{"formula": "ligand redistribution RhCl3(g) + GeH4(g) → RhHCl2(g) + GeH3Cl(g)", "xc": "ωB97X-D3(BJ)", "Ge–H bond length (reacting bond, second reactant) [Å]": 1.53, "MBO(Ge–H) for the reacting bond in the second reactant": 0.96, "Ge Hirshfeld charge (reactant 2) [e]": 0.24}
{"formula": "the transition state in the aqueous oxidation of the Ge-H bond of GeH(SiH3)2-H (a cluster model of SiGe) by H2O2 with HF", "case": "3 further explicit waters, etchant at 1 mol/L, its parts already together, one-step oxidation; at this point: Ge-O forms, H-O forms, Ge-H breaks, O-O breaks and H transfer", "xc": "B3LYP-D4/C-PCM", "Ge–H_LG distance (LG: leaving group) [Å]": 1.649, "imaginary frequency magnitude [cm⁻¹]": 966, "internuclear distance of the nascent Ge–O bond [Å]": 2.979, "angle between the forming bond and the leaving-group bond [degrees]": 9}